r2SCAN+rVV10 run on AlInPd2Ba in No. 129 finished: mean atomic volume = 22.5 Å³/atom
HSE06 run on TaNa2CsSe3S in No. 8 finished: mean atomic volume = 32.7 Å³/atom
LDA run on GaInS3 in No. 36 finished: mean atomic volume = 21.4 Å³/atom
r²SCAN run on Hf2S (dihafnium sulfide) in No. 164 finished: mean atomic volume = 19.3 Å³/atom
PBEsol run on BiCuO3 in No. 62 finished: mean atomic volume = 12.2 Å³/atom
MACE-MPA-0 (machine-learned potential) run on Mg2SiGeO6 in No. 12 finished: mean atomic volume = 8.9 Å³/atom
r²SCAN run on Zn4MgS3Te2 in No. 160 finished: mean atomic volume = 23.8 Å³/atom
PBEsol run on Sc3AsTe2 in No. 15 finished: mean atomic volume = 22.9 Å³/atom
PBEsol run on Sn2Sb3O10 in C2/m finished: mean atomic volume = 13.4 Å³/atom
PET-OMat-S (machine-learned potential) run on Ru3Co2Cu in Amm2 finished: mean atomic volume = 12.6 Å³/atom
r²SCAN run on Ca2Cu4GeAs3 in P-4m2 finished: mean atomic volume = 17.4 Å³/atom
LDA run on In4TeSe2S in No. 6 finished: mean atomic volume = 29.3 Å³/atom